Compound	Case	Method	Remark	Adsorption energy before reaction (negative if bound) [eV]	net reaction energy including product desorption, from separated reactants to separated products [eV]	Energy of the adsorbed products relative to the separated reactants, before desorption [eV]	Desorption energy of the gaseous product [eV]
H-covered Si(001)-2×1 with rebonded SB steps	reaction GeH4(g) + H* → GeH3* + H2(g) (exchange with a surface group; the molecule's Ge atom gives one of its own H atoms to the leaving group, and takes the surface's) at a surface Si atom that is rebonded to a step, 4.73 nm² cell	ωB97M-V//r²SCAN+rVV10	not checked against measurements	-0.28	-0.24	-0.25	0.00